When the reaction Hf(NEtMe)4 → Hf(NEtMe)3* + NEtMe* (opening one of the surface's Si-Si bonds; Hf(NEtMe)4 = tetrakis(ethylmethylamido)hafnium) on Si(100) (2×1) reconstructed surface with every dimer atom capped by one Cl (1.18 nm² supercell) is calculated with r2SCAN+rVV10, the length of the new Hf-Si bond in the product is 3.21 Å and the length of the new N-Si bond in the product is 1.74 Å.